Calculated properties

- tetragonal ordered Ga0.2Al0.8As(100) (I-4, #82), 18.0 Å slab: DFT-PBE (remark: doubtful: it includes the strain energy of another functional's geometry) E_surf 1.18 J/m²